Crystal & Space group & System & Method & Remark & Result \\
\hline
amorphous In-Zn oxide (In:Zn = 1:3) & - & O vacancy holding two H (charge +1; as two H on metals; the missing O was bonded to 1 In and 3 Zn; nearest metals Zn at 1.9 Å, Zn at 2.1 Å, Zn at 2.2 Å, In at 2.4 Å and Zn at 3.0 Å) & DFT-r2SCAN & not checked against measurements; a learned potential made the glass; the structure isn't a minimum in HSE06; this form is never the stable one in HSE06 & rms width of the whole ESR spectrum from In, Ga and H hyperfine coupling 9.7 mT; standard deviation of the complete electron paramagnetic resonance line shape from hyperfine coupling to all indium, gallium and hydrogen nuclei but the single largest contributor 5.1 mT; spin participation number divided by the number of atoms in the cell (N ≈ 150) 0.108 \\
amorphous GaZnO_x (Ga/Zn = 1/1) & - & O atom (bonded to 2 Ga and 1 Zn; 3.20 Å from the defect) at interstitial H (charge -1; as H on metal; nearest metals Zn at 1.7 Å, Zn at 1.9 Å, Zn at 2.3 Å, Zn at 2.8 Å and Zn at 3.0 Å) & HSE06 on r2SCAN geometries & such values missed their lab check; a learned potential made the glass; usually not the lowest form at this charge; includes a lasting rearrangement of the glass; the sign means little, as η is near 1 & ¹⁷O quadrupole coupling C_Q (eQV_zz/h) 4.92 MHz \\
2H-MoTe2 & P63/mmc & Si on Mo's site, in the growth that favours it most, with chemical potentials relative to the elements of -0.29 eV for Si and -0.92 eV for Mo & r2SCAN+rVV10 with HSE06 band edges & not converged with the cell's size; not checked against measurements & formation energy in the +2 charge state with the Fermi level at the valence band maximum 1.75 eV \\
ligand redistribution SiH2I2(g) + SiH3N(CH3)2(g) → SiHI2N(CH3)2(g) + SiH4(g) & - & - & ωB97X-D3(BJ) & - & entropy of activation at 298 K and 1 bar (singlet pathway, from separated reactants) -199.7 J/(mol K); ΔZPE‡ (singlet, relative to separated reactants) 7.7 kJ mol⁻¹ \\
amorphous HfO2 surface with an OH density of 6.7 nm⁻² & - & reaction [C2H3O2]* + HfCp2Me2 → Me* + [C2H3O2]Hf(C5H5)2Me* (HfCp2Me2 = bis(cyclopentadienyl)dimethylhafnium) at a full inhibitor layer of acetic acid (bound by AcOH + OH* → C2H3O2* + H2O; 6.7 per nm²), less one molecule per cell,, 10 Pa gas pressure, 1.19 nm² cell & transition-state theory on rev-vdW-DF2//r2SCAN+rVV10 & not checked against measurements; an unconfirmed saddle; one patch of a glass that a learned potential made; with estimated vibrations & log10 of the rate constant from the adsorbed state in s⁻¹ at 250 °C -3.9 \\
the gas-phase dissociation AsH2(SiH3) → AsH(SiH3) + H & - & - & B2GP-PLYP-D3(BJ)//ωB97X-D3(BJ) & not checked against measurements & bond dissociation energy (BDE) at 0 K 3.01 eV \\
Al3Pd2 & P-3m1 & randomly located palladium vacancy defects (V_Pd), 15% of Pd sites, equivalent to 6.0 per 100 total lattice sites & DFT-PBEsol & - & root-mean-square displacement of atoms from their ideal lattice positions 0.07 Å; largest principal strain against the perfect crystal at equal volume (in any cell, uncertain by up to 2 points) 0.5 % \\
copper (Cu) & Fm-3m & Cl in an interstitial position, HCl/H2 atmosphere at 1 bar per gas, in the absence of compound formation & DFT-r2SCAN & not checked against measurements; the small cell strains the interstitial, raising its energy & log₁₀ ceq (dissolved Cl atoms per host atom, T = 100 °C) -73.2; log₁₀ ceq (dissolved Cl atoms per host atom, T = 400 °C) -42.8; log₁₀ ceq (dissolved Cl atoms per host atom, T = 800 °C) -28.7 \\
amorphous In-Ga-Zn-O (In:Ga:Zn = 4:2:3) & - & In atom (bonded to 5 O; to 6 O without the defect; 3.95 Å from the defect) at interstitial H (charge -1; as H on metal; nearest metals Zn at 1.6 Å, Zn at 2.0 Å, Ga at 2.5 Å, In at 3.2 Å and In at 3.2 Å) & DFT-r2SCAN & not checked against measurements; a learned potential made the glass; usually not the lowest form at this charge; without the cell's charged background, about 0.2 eV higher per unit of positive charge; with the core hole its sign may differ & In 1s binding energy shift in the initial-state approximation, relative to the In mean in the pristine film -0.02 eV; In 1s BE shift (initial state only, same atom, defective minus pristine) -0.04 eV \\
an extra Al atom in amorphous SiOCN with 11% H & - & charge 0, mean over cells & PBEsol on r2SCAN geometries & not checked against measurements; the glass is a bond-switching model; a lower path may be missing & barrier for 10 Å migration out of its deepest site 2.76 eV \\
porous organosilicate glass (SiCOH) with two methyl groups to three Si (modelled as Si27C18O45H54) & - & one H2 molecule, at one cell's bottleneck, centred 2.78 Å from the nearest atom of the undisturbed glass, closest contact H to H 2.83 Å & r2SCAN on r2SCAN+rVV10 geometries & not checked against measurements; the glass is a bond-switching model; a lower path may be missing & Ea for permeation (highest transition state on the easiest route through the glass vs. the free gas) 0.00 eV; diffusion barrier (highest point on the lowest-barrier path through the glass, relative to the lowest-energy site) 0.03 eV \\
tetragonal (P42/nmc) ZrO2 with Sn on 12.5% of the cation sites & - & stress-free, one quasi-random Zr28Sn4O64 cell & HSE06 on r2SCAN+rVV10 geometries & not checked against measurements & computed Eg (counting any defect levels) 5.5 eV \\
InGaZnO4 quenched into the amorphous state at 270 K ps⁻¹ & - & Zn atom (bonded to 4 O; 3.81 Å from the defect) at interstitial H (charge -1; as H on metal; nearest metals Zn at 1.7 Å, In at 1.8 Å, Zn at 2.9 Å, Ga at 3.2 Å and In at 3.4 Å) & HSE06 on r2SCAN geometries & such values missed their lab check; a learned potential made the glass; usually not the lowest form at this charge; includes a lasting rearrangement of the glass & ⁶⁷Zn quadrupolar coupling constant C_Q -19.4 MHz \\
4H-carborundum & - & defect pair of P on the Si site and a vacancy on the C sublattice, 4H polytype, charge 0, spin 1/2, on the quasi-cubic site of C and the quasi-cubic site of Si, about Cs symmetry, nucleus: C with 4 Si at 1.88 to 1.91 Å, 4.76 Å from the atom with the most spin, mean of 2 alike & DD-PBE0 on HSE06 geometries & - & A_iso(¹³C) 33.8 MHz; anisotropic ¹³C HFC A_aniso (A∥ = A_iso + 2A_aniso) 4.15 MHz; net spin within the atom's Voronoi cell 0.045 electrons \\
amorphous SiO2 terminated with free OH groups at 1.4 per nm² & - & etch step (*O)3Si(OH) + HF(g) + HF(g) → (*O)2SiF(OH) + *OH + HF(g) (HF breaking the Si-O back bond, with a second HF as the proton's relay), Si site with initial Si-O bond lengths of 1.62, 1.64, 1.64 and 1.66 Å, cleavage of the 1.66 Å bond, 1.45 nm² surface cell & rev-vdW-DF2//r2SCAN+rVV10 & not checked against measurements; one patch of a glass that a learned potential made; one site of one small amorphous model; the surface is metastable, as it has a lower form & co-adsorption energy of the two reactant molecules (negative if bound) -1.25 eV; overall reaction energy at the best site identified (reactants and products both separated) -1.98 eV \\
LaNiP & P63/mmc & cell and coordinates from the r²SCAN meta-GGA & LAK & - & Fermi velocity averaged over the Fermi surface 3.21 ×10⁵ m/s \\
aqueous cleavage of the Si-O bond of Si(CH3)(OH)2-OSiH3 (a cluster model of a low-k organosilicate) by water (helped by H2PO4⁻) & - & associative attack at 1 molar etchant, with 3 more water molecules included explicitly & B3LYP-D4/C-PCM & this method missed its lab check & G(top) − G(bottom) at 25 °C for the two points that set the ωB97M-V barrier 87.0 kJ mol⁻¹ \\
iPrOH adsorbed on bare θ-TaN(0001), ending in Ta & - & undissociated, 1.12 molecules/nm² & vdW-DF2 & the surface is metastable, as it has a lower form; at best metastable, as a reacted form is lower in r2SCAN+rVV10 & shortest bond from adsorbate O to surface Ta 2.25 Å \\
insertion CrO2Cl2(g) + SiH2(g) → CrO2(SiH2Cl)Cl(g) & - & - & CCSD(T)//ωB97X-D3(BJ) & the same calculation in ωB97M-V missed its lab check on transition metals' reaction enthalpies; a large T1 diagnostic; a species has a lower, rearranged form & heat of reaction ΔH at 298 K -282.7 kJ mol⁻¹ \\
gaseous FeI(CO)2 & - & name: dicarbonyliodoiron & binary-encounter-Bethe (BEB) theory on Hartree-Fock orbitals with an ωB97M-V threshold & not checked against measurements; Hartree-Fock's electronic state may differ from DFT's & Maxwellian EII rate coefficient at kT_e = 2 eV 6.6e-16 m³/s; Maxwellian EII rate coefficient at kT_e = 3 eV 4.3e-15 m³/s; Maxwellian EII rate coefficient at kT_e = 5 eV 2.3e-14 m³/s; Maxwellian EII rate coefficient at kT_e = 10 eV 1e-13 m³/s \\
alpha-quartz GeO2 & P3121 & interstitial Ta & DFT-r2SCAN & the guest may have taken a host atom's site & nearest-neighbour distance dNN of Ta (neighbour: O), charge +4 1.85 Å; nearest-neighbour distance dNN of Ta (neighbour: O), charge +3 1.80 Å; nearest-neighbour distance dNN of Ta (neighbour: O), charge +1 1.81 Å \\
gas-phase dissociative electron attachment e⁻ + Sn(OMe)3 → Sn(OMe)2 + OCH3⁻ & - & - & ωB97M-V//ωB97X-D3(BJ) & not checked against measurements & thermochemical threshold at 0 K -0.32 eV \\
α-aluminium oxide & - & Hf on the Al site, overall spin moment 1 μB when the defect charge is 0, 0 μB when it is -1 & DFT-r2SCAN & one vibration describes it poorly; from an extrapolated curve; such values missed their lab check & dimensionless Huang–Rhys coupling constant S for the defect relaxing in charge state -1 from its charge 0 geometry 33 \\
CH3O* on Br-precovered Mo(110), 6.2 Br nm⁻² & - & slab area 1.12 × 10⁻¹⁴ cm² per cell & optB88-vdW//rev-vdW-DF2 & the same calculation in rev-vdW-DF2 missed its lab check on clean surfaces & formation energy relative to CH4(g), H2O(g) and H2(g) -0.50 eV; weakening of adsorption relative to the clean surface (positive if weaker) 0.14 eV \\
gaseous WFCl & - & name: chlorofluorotungsten & ωB97X-D3(BJ) & a ground state's spin is unsure & harmonic vibrational wavenumber (mode 1 of 4, in increasing order) 40 cm-1; harmonic vibrational wavenumber (mode 2 of 4, in increasing order) 46 cm-1; harmonic vibrational wavenumber (mode 3 of 4, in increasing order) 433 cm-1; harmonic vibrational wavenumber (mode 4 of 4, in increasing order) 705 cm-1 \\
β-phase Si3N4(0001) with mixed surface termination, 6.0 NH2 plus 6.0 NH per nm² & - & etch step (*N)2(*NH)Si(NH2) + HBr(g) → (*N)2(*NH)SiBr + NH3(g) (HBr replacing NH2), periodic surface cell, 1.50 nm² in area & rev-vdW-DF2//r2SCAN+rVV10 & r2SCAN+rVV10 missed its lab check on barriers; a higher saddle may lie on the way; the saddle covers only a later part of the step & energy barrier from the start of the reaction path 1.78 eV; TS energy relative to separated reactants 0.71 eV \\
amorphous In-Ga-Zn-O (In:Ga:Zn = 1:3:2) & - & O atom (bonded to 1 In, 2 Ga and 1 Zn; to 1 In, 1 Ga and 1 Zn without the defect; 3.85 Å from the defect) at an O vacancy (charge +2; the missing O was bonded to 1 In and 2 Ga; nearest metals Ga at 2.2 Å, In at 2.6 Å, Ga at 3.0 Å, Zn at 3.4 Å and In at 3.5 Å) & DFT-r2SCAN & such values missed their lab check; a learned potential made the glass; includes a lasting rearrangement of the glass; the sign means little, as η is near 1 & ¹⁷O quadrupole coupling C_Q (eQV_zz/h) 2.21 MHz; electric field gradient asymmetry parameter 0.99 \\
RuSi & Pm-3m & free-standing 0.57 nm diameter [100] nanowire, 6 atoms per repeat, as Ru3Si3 & DFT-r2SCAN & this method missed its lab check on elements' work functions & workfunction ϕ 4.12 eV \\
gas-phase reaction WCl5 + Si(NH2)(OSiH3)3 → W(NH2)Cl4 + SiCl(OSiH3)3 & - & second reactant: a molecular model of an amino group on oxide; surface modeled: silicon oxynitride & ωB97X-D3(BJ) & - & change in entropy from reactants to products at 298 K and 1 bar 6.9 J/(mol K); zero-point energy correction to the reaction enthalpy 2.7 kJ mol⁻¹ \\
a parallel bilayer of BN sliding from Ab Bc to Ab Ca stacking & - & at +2% biaxial strain, sites lettered from the bottom, anions in capitals & HSE06-D3(BJ) on r2SCAN+rVV10 geometries & not checked against measurements & change in the vacuum-to-vacuum electric potential difference, top minus bottom -242.0 mV; switchable 2D polarization (half the absolute change in out-of-plane dipole moment per unit area) 1.071 pC/m \\
free-standing wurtzite (P6_3mc) AlN(0001) slab with 4 cation layers & - & 2×2 slab, F⁻ on the positive side and H⁺ on the negative side, each at a coverage of 3 per 33 Å² & r2SCAN on r2SCAN+rVV10 geometries & not checked against measurements; rough, as the bare film leaves this phase & HF uptake energy of the bare film, normalised to the number of charge pairs placed on its faces (negative if favourable) -3.355 eV \\
Hf0.5Zr0.5O2 (polar orthorhombic, No. 29) doped with Nb on 6.25% of cation sites and N on 3.12% of anion sites & - & no applied stress, Hf15Zr15Nb2O62N2 quasirandom supercell (one configuration), homogeneous reversal via polar-spacer layer interchange & DFT-PBEsol & not checked against measurements; another path to the same state is lower & energy barrier for polarization reversal 88.2 meV per formula unit \\